Simulation summary

Crystal  Case  Functional  Remark  Result
otherwise Cl-covered Si(001)-2×1  reaction Ge2H6(g) → Ge2H5* + H* (dissociative adsorption) at the two atoms of one dimer (bare Si and bare Si), 2.36 nm² cell  rev-vdW-DF2//r2SCAN+rVV10  not checked against measurements  energy of adsorption of the unreacted species (exothermic taken as negative) -0.78 eV; reaction energy relative to the separated reactants -2.53 eV
α-cristobalite SiO2(101) slab terminated by 4.9 single Si–OH groups per nm² of surface  etch step (*NH)(*O)2SiF + H2O(g) → (*NH)(*O)SiF(OH) + *OH (H2O breaking the Si-O back bond; NH in place of one of the site's O neighbours), 1.63 nm² cell  HSE06-D3(BJ)//r2SCAN+rVV10  not checked against measurements  adsorption energy of the pre-reaction complex (negative if exothermic) -0.65 eV; reaction energy from separated reactants to product 0.03 eV; E(product) − E(separated reactants) at the best site found -0.06 eV